Simulation summary

Q: What does PBEsol + non-self-consistent spin-orbit coupling on rescaled r2SCAN geometries give for a free-standing 1.32 nm diameter [100] nanowire of Nb in Im-3m (25 atoms per repeat, 300 K, current along the wire) (remark: not checked against measurements; functionals differ widely on its moments; the k-mesh may miscount a channel)?
A: The ballistic conductance G_b is 30.1 G₀, the ballistic conductance per unit cross-sectional area is 1.73 ×10¹⁵ S/m², the (G_bal/A)/(G_bal/A)_bulk is 0.876 and the conductivity relative to bulk at the same constant relaxation time is 0.622.

Q: What does PBEsol on rescaled r2SCAN geometries give for an unsupported nanowire of diameter 0.8 nm with its axis along [110], made of TaAs in #109 (longitudinal transport at 300 K, one 14-atom Ta7As7 unit per period) (remark: not checked against measurements; partly reconstructed from the ideal cut; very sensitive to the Fermi level)?
A: The ballistic conductance G with a rigid -0.2 eV shift of the Fermi level is 1.59 G₀, the ballistic conductance G with a rigid -0.1 eV shift of the Fermi level is 1.20 G₀, the ballistic conductance G with a rigid +0.1 eV shift of the Fermi level is 2.44 G₀ and the ballistic conductance G with a rigid +0.2 eV shift of the Fermi level is 2.78 G₀.

Task: estimate the RPBE on rescaled r2SCAN geometries result for an unsupported nanowire of diameter 0.83 nm with its axis along [100], made of Rh in #225 (15 atoms per unit cell, T = 300 K, transport along the wire axis) (remark: not checked against measurements; functionals differ widely on its moments).
Answer: ballistic conductance G_b 8.56 G₀, ballistic conductance per unit cross-sectional area 1.19 ×10¹⁵ S/m², (G_bal/A)/(G_bal/A)_bulk 0.512, conductivity relative to bulk at the same constant relaxation time 0.232 and relative contribution of the majority spin channel to the total ballistic conductance 55 %

Task: estimate the RPBE on rescaled r2SCAN geometries result for an unsupported nanowire of diameter 0.59 nm with its axis along [111], made of Al in #225 (12 atoms per unit cell, T = 300 K, transport along the wire axis) (remark: not checked against measurements; partly reconstructed from the ideal cut; gapped, so only thermal carriers conduct and the value is very unsure).
Answer: ballistic conductance G_b 0.0081 G₀, ballistic conductance per unit cross-sectional area 0.0022 ×10¹⁵ S/m², (G_bal/A)/(G_bal/A)_bulk 0.0015 and conductivity relative to bulk at the same constant relaxation time 0.0002